Crystal & Case & Functional & Remark & Result \\
\hline
(101)-oriented α-cristobalite SiO$_{2}$ with a single-silanol surface concentration of 4.9 × 10¹⁴ cm⁻² & C atom (in C4H9AlO; bonded to H, O and 2 C) of the adsorbed product of the step O-AlMe(OiPr)* + H → O-Al(OiPr)(CH2)* + H2 (earlier: AlMe2(OiPr) monomer binds at O-H and loses Me as CH4), areal coverage of 0.61 per square nanometer & r²SCAN ΔSCF on r²SCAN+rVV10 geometries & its lab check passed, but had no case like this; the product may have lower forms & core-level C 1s binding energy (from the vacuum level of the adsorbate-free surface, calibrated to one measured line) 291.75 eV \\
clean Ru(0001) & C atom (bonded to 3 H and N; one of 6 alike) of intact adsorbed Al(NMe2)3, areal coverage of 0.99 per square nanometer & r²SCAN ΔSCF on r²SCAN+rVV10 geometries & its lab check passed, but had no case like this & core-level C 1s binding energy (from the Fermi level, calibrated to one measured line) 285.45 eV \\
gaseous bis(dimethylamino)dimethylsilane (SiMe2(NMe2)2) & C atom (bonded to 3 H and Si; one of 2 alike), isolated, in vacuum & RPBE ΔSCF on r²SCAN+rVV10 geometries & - & core-level C 1s binding energy (from the vacuum level, calibrated to one measured line) 289.55 eV; core-level C 1s binding-energy shift (relative to C bonded to 4 H in gaseous CH4) -1.29 eV \\
clean surface of InGaZnO$_{4}$ in the amorphous phase & C atom (in C5H5Mg; bonded to H and 2 C) of reacted MgCp2 (split into C5H5Mg (on O and Zn) and C5H5 (on In)), areal coverage of 0.86 per square nanometer & r²SCAN ΔSCF on r²SCAN+rVV10 geometries & its lab check passed, but had no case like this; one small patch, and a learned potential made the glass; other products may be lower & core-level C 1s binding energy (from the vacuum level of the adsorbate-free surface, calibrated to one measured line) 289.86 eV \\
β-Si$_{3}$N$_{4}$(0001) slab terminated by 6.0 OH and 6.0 NH per square nanometer of surface & C atom (in C8H25HfN4; bonded to 3 H and N; C-N 1.48 Å; one of 2 alike) of reacted Hf(NMe2)4 (turned into C8H25HfN4 (with H from the slab, on O)), areal coverage of 0.67 per square nanometer & HSE06 ΔSCF on r²SCAN+rVV10 geometries & its lab check passed, but had no case like this; the surface is metastable, as it has a lower form; other products may be lower & core-level C 1s binding energy (from the vacuum level of the adsorbate-free surface, calibrated to one measured line) 291.47 eV \\
clean Si(100)-p(2×2) surface with asymmetric dimers & C atom (bonded to 2 O and C, and to Si of the surface) of intact adsorbed CF3COOH, areal coverage of 0.85 per square nanometer & PBEsol ΔSCF on r²SCAN+rVV10 geometries & at best metastable, as a reacted form is lower & core-level C 1s binding energy (from the vacuum level of the adsorbate-free surface, calibrated to one measured line) 292.25 eV \\
clean (0001)-oriented α-Al$_{2}$O$_{3}$ surface & C atom (bonded to H, N and C; one of 2 alike) of intact adsorbed pyridine, areal coverage of 0.73 per square nanometer & PBEsol ΔSCF on r²SCAN+rVV10 geometries & less sure, as electrons probably drifted into a level that the hole pulls down & core-level C 1s binding energy (from the vacuum level of the adsorbate-free surface, calibrated to one measured line) 291.86 eV \\
clean Ir(111) & C atom (bonded to H and 2 C, and to Ir of the surface; one of 2 alike) of intact adsorbed pyrrole, areal coverage of 0.98 per square nanometer & RPBE ΔSCF on r²SCAN+rVV10 geometries & its lab check passed, but had no case like this & core-level C 1s binding energy (from the Fermi level, calibrated to one measured line) 284.57 eV \\
clean RuAl(110) surface & C atom (in C2H6Al; bonded to 3 H and Al, and to Ru of the surface) of reacted AlHMe2 (split into C2H6Al (on Ru) and H (on Ru)), areal coverage of 1.00 per square nanometer & PBEsol ΔSCF on r²SCAN+rVV10 geometries & its lab check passed, but had no case like this; other products may be lower & core-level C 1s binding energy (from the Fermi level, calibrated to one measured line) 283.64 eV \\
gaseous pivalic acid (tBuCOOH) & C atom (bonded to 2 O and C), isolated, in vacuum & HSE06 ΔSCF on r²SCAN+rVV10 geometries & - & core-level C 1s binding energy (from the vacuum level, calibrated to one measured line) 294.83 eV; core-level C 1s binding-energy shift (relative to C bonded to 4 H in gaseous CH4) 3.99 eV \\
gaseous (N,N'-diisopropylacetamidinato)copper dimer ([Cu(iPr-amd)]2) & C atom (bonded to 3 H and C; C-C 1.53 Å; one of 8 alike), isolated, in vacuum & PBEsol ΔSCF on r²SCAN+rVV10 geometries & its lab check passed, but lacked some of these elements & core-level C 1s binding energy (from the vacuum level, calibrated to one measured line) 289.92 eV; core-level C 1s binding-energy shift (relative to C bonded to 4 H in gaseous CH4) -0.92 eV \\
clean Rh(111) & C atom (in CO; bonded to O, and to 3 Rh of the surface) of the adsorbed product of the step W(CO)5* → W(CO)4* + CO* (earlier: W(CO)6 dissociates at its bond to CO), areal coverage of 1.01 per square nanometer & RPBE ΔSCF on r²SCAN+rVV10 geometries & its lab check passed, but had no case like this; the product may have lower forms & core-level C 1s binding energy (from the Fermi level, calibrated to one measured line) 285.20 eV \\
clean Cu(111) & C atom (bonded to 3 H and N; one of 3 alike) of intact adsorbed NMe3, areal coverage of 1.14 per square nanometer & r²SCAN ΔSCF on r²SCAN+rVV10 geometries & its lab check passed, but had no case like this & core-level C 1s binding energy (from the Fermi level, calibrated to one measured line) 285.70 eV \\
gaseous formic acid (HCOOH) & C atom (bonded to H and 2 O), isolated molecule & r²SCAN ΔSCF on r²SCAN+rVV10 geometries & - & core-level C 1s binding energy (from the vacuum level, calibrated to one measured line) 295.73 eV; core-level C 1s binding-energy shift (relative to C bonded to 4 H in gaseous CH4) 4.89 eV; initial-state part of the C 1s shift (relative to C bonded to 4 H in gaseous CH4) 4.52 eV; final-state (screening) part of the C 1s shift (relative to C bonded to 4 H in gaseous CH4) 0.37 eV \\
(111)-oriented CoSi$_{2}$ with a bare surface ending in the atomic planes Si, Co, Si & C atom (bonded to 3 H and N; one of 4 alike) of intact adsorbed Zr(NEtMe)4, areal coverage of 0.91 per square nanometer & PBEsol ΔSCF on r²SCAN+rVV10 geometries & its lab check passed, but had no case like this & core-level C 1s binding energy (from the Fermi level, calibrated to one measured line) 285.38 eV \\
bare Mo(110) & C atom (in C8H24N4Ta; bonded to 3 H and N; one of 8 alike) of reacted Ta(NMe2)5 (split into C8H24N4Ta (on Mo) and C2H6N (on Mo)), coverage 0.89 per nm² & RPBE ΔSCF on r²SCAN+rVV10 geometries & its lab check passed, but had no case like this; other products may be lower; the hole is probably overscreened in this small cell; a charge-transfer final state, so the main line may lie higher & core-level C 1s binding energy (from the Fermi level, calibrated to one measured line) 286.03 eV \\